formula & case & functional & remark & result \\
\hline
hydroxylated bixbyite Y2O3(111), with 3.1 bridging OH per nm² & surface Y atom (bonded to 5 O, and to O of the adsorbate; 1.5 Å below the adsorbate-free surface's top heavy atom; one of 3 alike) beside the adsorbed product of the step OH* + MeSO3H → O3SMe* + H2O, coverage 0.52 per nm² & HSE06 ΔSCF on r2SCAN+rVV10 geometries & its lab check passed, but had no case like this; the product may have lower forms; less sure for a transition metal in a compound & XPS chemical shift of Y 3d5/2 from the substrate component 0.23 eV \\
amorphous InGaZnO_x (In/Ga/Zn molar ratio 2/1/2) & O atom (bonded to 2 In and 1 Ga; 3.07 Å from the defect) at interstitial H (charge -1; as H on metal; nearest metals In at 1.8 Å, In at 2.0 Å, Zn at 2.4 Å, Zn at 2.7 Å and In at 3.2 Å) & DFT-r2SCAN & such values missed their lab check; a learned potential made the glass; usually not the lowest form at this charge & ¹⁷O quadrupole coupling C_Q (eQV_zz/h) 4.17 MHz; η (EFG) 0.17 \\
α-In₂Se₃-structured AlGaSe₂Te monolayer ordered Se-Al-Te-Ga-Se from its bottom face & the polar form is the one with its fourfold metal below, in the reversed form with its fourfold metal above, on the polar form's lattice & r2SCAN+rVV10 & not checked against measurements; the polar form is unstable & d_Al–Se for Al with CN = 6 2.52 Å; d_Al–Te for Al with CN = 6 2.82 Å; d_Ga–Se for Ga with CN = 4 2.49 Å; d_Ga–Te for Ga with CN = 4 2.53 Å \\
the reaction H2* → 2 H* on Al-terminated θ-CuAl2(001) precovered with 21.9 H per nm² & 1.46 nm² cell & rev-vdW-DF2 & the surface itself rearranges; the layer rearranges into a higher form than its reference, and a lower one may exist & d(H–H) at the saddle point for the bond being cleaved 1.09 Å; imaginary frequency of the transition state (magnitude, rigid slab) 1023 1/cm; net Bader charge of the adsorbate at the transition state -0.55 e; ZPE(TS) − ZPE(reactant state) 0.01 eV \\